When an added B atom (bonded to 3 Si at 1.98 to 2.04 Å; 1.2 Å into the Si from the interface) at a Si dangling bond (backed by three Si, a centre of the Pb family) with B in place of the Si (charge 0; 1.2 Å into the Si from the interface) in a stack of SiO2 on Si(001) (model 3) is calculated with HSE06 hybrid DFT (remark: one small model of the interface), the B IAO charge (ground state) is -0.51 e.